Computed values

At the DFT (r2SCAN) level, Pb(OH)Cl (Pnma) shows a Pb a-axis RMS displacement at 298 K of 0.147 Å, a b-axis RMS displacement of Pb at 298 K of 0.138 Å, a square root of the c-axis mean-square displacement (MSD) of Pb at 298 K of 0.174 Å, an O a-axis RMS displacement at 298 K of 0.130 Å, a b-axis RMS displacement of O at 298 K of 0.139 Å and a square root of the c-axis mean-square displacement (MSD) of O at 298 K of 0.141 Å.
At the DFT (r2SCAN) level, 1:2 ordered perovskite barium magnesium niobate shows a square root of the c-axis mean-square displacement (MSD) of O at 298 K of 0.083 Å and a u_rms of O perpendicular to c at 298 K of 0.083 Å.
According to r²SCAN+U, rhombohedral K6Na2MnW6O24·12H2O (No. 166) has a square root of the c-axis mean-square displacement (MSD) of W at 298 K of 0.106 Å, a u_rms of W perpendicular to c at 298 K of 0.100 Å, a square root of the c-axis mean-square displacement (MSD) of O at 298 K of 0.127 Å, a u_rms of O perpendicular to c at 298 K of 0.134 Å, a square root of the c-axis mean-square displacement (MSD) of H at 298 K of 0.180 Å and a u_rms of H perpendicular to c at 298 K of 0.196 Å.
According to r²SCAN+rVV10, V3Te2 (I4/mmm) has a square root of the c-axis mean-square displacement (MSD) of V at 298 K of 0.090 Å, a u_rms of V perpendicular to c at 298 K of 0.090 Å, a square root of the c-axis mean-square displacement (MSD) of Te at 298 K of 0.095 Å and a u_rms of Te perpendicular to c at 298 K of 0.090 Å.
According to r²SCAN+rVV10, K3AcBi2S6 (C2/m) has an Ac a-axis RMS displacement at 298 K of 0.095 Å, a b-axis RMS displacement of Ac at 298 K of 0.093 Å, a square root of the c-axis mean-square displacement (MSD) of Ac at 298 K of 0.105 Å, a S a-axis RMS displacement at 298 K of 0.110 Å, a b-axis RMS displacement of S at 298 K of 0.110 Å and a square root of the c-axis mean-square displacement (MSD) of S at 298 K of 0.106 Å.
At the DFT (r2SCAN) level, tetragonal intermetallic Ta5Ga3 (No. 140) shows a square root of the c-axis mean-square displacement (MSD) of Ta at 298 K of 0.066 Å, a u_rms of Ta perpendicular to c at 298 K of 0.060 Å, a square root of the c-axis mean-square displacement (MSD) of Ga at 298 K of 0.076 Å and a u_rms of Ga perpendicular to c at 298 K of 0.064 Å.
At the DFT (r2SCAN) level, monoclinic boron carbide (No. 8) shows a B a-axis RMS displacement at 298 K of 0.056 Å, a b-axis RMS displacement of B at 298 K of 0.056 Å, a square root of the c-axis mean-square displacement (MSD) of B at 298 K of 0.057 Å, a C a-axis RMS displacement at 298 K of 0.054 Å, a b-axis RMS displacement of C at 298 K of 0.054 Å and a square root of the c-axis mean-square displacement (MSD) of C at 298 K of 0.052 Å.
At the r²SCAN+U level, rhombohedral Ni2PdTiO6 (nickel palladium titanium oxide) (No. 146) shows a square root of the c-axis mean-square displacement (MSD) of O at 298 K of 0.074 Å and a u_rms of O perpendicular to c at 298 K of 0.068 Å.